rearranged OH-bearing amorphous SiO2 slab with 1.4 F atoms per nm² in place of OH, in-plane supercell area: 1.45 nm2
functional: r²SCAN+rVV10
remark: one patch of a glass that a learned potential made
ΔE_vac vs. the unmodified surface (referenced to the potential deep in the slab): 0.39 eV

2H-WS2 (space group P63/mmc) doped with 2.3×10²¹ cm⁻³ phosphorus occupying 6.25% of the sulfur sites, charge-neutral periodic doped supercell of the layered bulk, at the pristine r2SCAN+rVV10 lattice parameters
functional: r²SCAN on r²SCAN+rVV10 geometries
remark: not checked against measurements
change in Fermi level penetration into the valence band caused by the spin–orbit interaction (undoped host, rigid-band model, matched hole concentration): -0.058 eV

low-density amorphous InGaZnO4 (5.53 g/cm³), Zn atom (bonded to 4 O; to 5 O without the defect; 3.58 Å from the defect) at interstitial H (charge -1; as a hydroxyl; nearest metals Ga at 2.3 Å, Zn at 2.4 Å, Zn at 2.7 Å, Ga at 2.8 Å and In at 2.9 Å)
functional: DFT (r2SCAN)
remark: not checked against measurements; a learned potential made the glass; metals trap two of the electrons, and in HSE06 such forms are almost never as stable as charge +1; without the cell's charged background, about 0.2 eV higher per unit of positive charge; with the core hole its sign may differ
Zn 1s BE shift (initial state only) vs. mean Zn BE of the defect-free film: 0.50 eV
Zn 1s BE shift (initial state only, same atom, defective minus pristine): 0.49 eV

C adatom overlayer on Si-terminated WSi2(112) (tetragonal phase), periodic surface cell of 1.24 square nanometres
functional: RPBE//rev-vdW-DF2
remark: not checked against measurements; the surface itself rearranges; lies above a mixture of thinner and denser layers in rev-vdW-DF2
average formation energy per adsorbate at a coverage of 4.8 nm⁻², relative to gas-phase CH4 and H2: 2.55 eV
average formation energy per adsorbate at a coverage of 7.2 nm⁻², relative to gas-phase CH4 and H2: 2.57 eV

(-111) face of β-ZrF4, reaction Zr(CH3)2* + 2 F* → Zr vacancy + ZrF2(CH3)2(g) at a top Zr atom (originally bonded to 6 F), in-plane supercell area: 1.80 nm2
functional: ωB97M-V//r²SCAN+rVV10
remark: not checked against measurements
desorption energy (E_des) of the etch product: 2.13 eV

Al(N(CH3)2)Cl2 adsorbed on Al/Ir-terminated IrAl(110)
functional: rev-vdW-DF2
ZPE change on adsorption: 0.03 eV
Bader net charge Q_ads: -0.09 e
ΔΦ upon adsorption (1 adsorbate per 1.02 nm²): -0.01 eV
upper end of the adsorbate's harmonic vibrational spectrum: 3020 cm⁻¹

β-Ga2O3 (C2/m), N substituting for O next to N substituting for O, charge -1, spin 1/2, on the O site with 3 Ga at a mean 1.87 Å and the O site with 3 Ga at a mean 1.87 Å, about C2h symmetry, nucleus: Ga with 1 N at 1.85 Å and 3 O at 1.85 to 1.88 Å, 1.85 Å from the atom with the most spin, mean of 4 alike
functional: r²SCAN on HSE06 geometries
remark: this charge is never the stable one
⁶⁹Ga nuclear quadrupole coupling eQV_zz/h: -26.8 MHz
net spin within the atom's Voronoi cell: -0.001 electrons

In-Ga-Zn oxide (amorphous, 3:1:1 metal atomic ratio), O atom (bonded to 3 In at 2.08 to 2.16 Å), quenched sample no. 3, free of defects
functional: DFT (r2SCAN)
remark: such values missed their lab check; a learned potential made the glass
nuclear quadrupole coupling constant C_Q of ¹⁷O: 5.25 MHz
quadrupolar asymmetry: 0.28

gas-phase dissociation TiCpMe3 → TiCpMe2 + CH3
functional: r²SCAN-D4//ωB97X-D3(BJ)
remark: not checked against measurements
ΔE_diss(0 K): 2.38 eV

Si30C10O55H30 supercell representing OSG (SiCOH) with 1 terminal methyl per 3 Si, one CO2 molecule
functional: r²SCAN+rVV10
remark: not checked against measurements; the glass is a bond-switching model; in some cells one of the path's saddles is unconfirmed, so the barrier may be too low
energy barrier for permeation from the gas phase to the highest saddle point on the most favourable path through the glass, median across 5 simulation cells: 0.22 eV
ZPE-corrected E_a for permeation (energy maximum on the lowest-barrier route through the amorphous solid, relative to the free gaseous permeant, median of 5 cells): 0.25 eV
median diffusion activation energy E_D (5 cells, maximum along the most favourable pathway through the glass, measured from the most stable site): 0.65 eV
E_top − E_site for diffusion, ZPE included (highest point of the easiest path through the glass above the lowest-energy site, 5-cell median): 0.66 eV

the reaction Ru(dmbd)(CO)* → Ru(dmbd)* + CO* on Ru(10-11), dmbd: 2,3-dimethylbutadiene
functional: harmonic transition-state theory on RPBE//rev-vdW-DF2
log10(k_1/s⁻¹), forward step, T = 200 °C: 11.7
log10(k_1/s⁻¹), forward step, T = 300 °C: 12.0
log10(k_1/s⁻¹), forward step, T = 400 °C: 12.2
log10 of the reverse rate constant in s⁻¹ at 300 °C, per site at unit coverages: 11.0

polar orthorhombic (Pca21) HfO2 with Ti on 6.25% of the cation sites, (111) film, ε_xx = ε_yy = 0%, single SQS cell (Hf30Ti2O64)
functional: DFT (r2SCAN)
remark: not checked against measurements
lattice parameter a: 5.244 Å
cell length b: 5.009 Å
lattice parameter c: 5.043 Å

2×1-reconstructed Si0.5Ge0.5(100) surface, one H per dimer atom, etch step F2(g) → 2 F (together on its neighbour Si), with the surface's Ge-Si and Si-H parted (the first reaction of F2 near the Ge-Si dimer bond of (*Si)2(*SiH)GeH), 1.22 nm² cell, Ge site starting with one 1.54 Å bond to H and 2.40, 2.41 and 2.44 Å bonds to Si
functional: r²SCAN+rVV10
remark: this method missed its lab check on barriers; another bond may react more easily; no saddle was found; one random arrangement of the alloy
ΔE‡ relative to the initial state: 0.00 eV

polar orthorhombic (Pca21) Hf0.5Zr0.5O2 with Ce on 6.25% of the cation sites, (111) film at +3% biaxial strain, one quasi-random Hf15Zr15Ce2O64 cell, uniform polarization reversal with the polar and spacer layers swapping roles
functional: r²SCAN+rVV10
remark: not checked against measurements
ferroelectric switching barrier: 48.9 meV per formula unit
energy offset of the reversed-polarization state from the starting state, without dopant migration: 0.5 meV per formula unit
P_s = ΔP/2 along the c axis: 42.1 μC/cm²
out-of-plane spontaneous polarization: 23.7 μC/cm²

α-PbO2 form of TiO2 co-doped on the Ti sublattice with 1 Ga and 1 Ta per 8 formula units, minimum-energy configuration among those examined, at zero applied stress
functional: HSE06 on r²SCAN+rVV10 geometries
remark: the same calculation in r2SCAN+rVV10 missed its lab check; these methods wrongly put other TiO2 phases below rutile; the α-PbO2-type cell's phonons weren't tested
ΔE_tot w.r.t. the rutile-type phase: -11.6 meV per formula unit

amorphous In-Ga-Zn oxide (In:Ga:Zn = 1:1:4), Zn atom (bonded to 4 O; 3.29 Å from the defect) at interstitial H (charge -1; as a hydroxyl; nearest metals Ga at 2.4 Å, Zn at 2.5 Å, Zn at 2.6 Å, Ga at 2.8 Å and Ga at 3.0 Å)
functional: DFT (r2SCAN)
remark: not checked against measurements; a learned potential made the glass; it may ionize in a larger cell; metals trap two of the electrons, and in HSE06 such forms are almost never as stable as charge +1; without the cell's charged background, about 0.2 eV higher per unit of positive charge; with the core hole its sign may differ
Zn 1s BE shift (initial state only) vs. mean Zn BE of the defect-free film: -0.10 eV
Zn 1s BE shift (initial state only, same atom, defective minus pristine): 0.06 eV